## H-covered Si(111), reaction Si3H8(g) + H* → Si2H5* + SiH4(g) (exchange with a surface group; the molecule's Si atom gives one of its own H atoms to the leaving group, and takes the surface's) at a surface Si atom, 1.15 nm² cell
HSE06-D3(BJ)//r²SCAN+rVV10 results
remark: not checked against measurements
binding energy of the reactant to the surface (negative if bound): -0.46 eV
final-state energy with the by-product desorbed, referenced to the isolated reactants: -0.53 eV
reaction energy ΔE_r before product desorption, referenced to the separated reactants: -0.79 eV
ΔE_des (gaseous product): 0.26 eV

## α-cristobalite SiO2(101) surface with a single-silanol density of 4.9 nm⁻², reaction O-HfCl3* + MeNH2 → O-HfCl2(NHMe)* + HCl (co-reactant's ligand exchange; following O-H* + HfCl4 → O-HfCl3* + HCl; the grafted Hf is bonded to one O and one OH of the surface), A = 1.63 nm² per surface cell
RPBE//r²SCAN+rVV10 results
remark: not checked against measurements
E_ads of the unreacted molecule (negative = bound): -0.69 eV
energy change on going from the separated reactants to the separated products: 0.82 eV
ΔE_rxn from the separated reactants to the separated products, at the most favourable site found: 0.90 eV
energy of the adsorbed products relative to the separated reactants, before desorption: 0.87 eV
energy required to desorb the gaseous product: -0.04 eV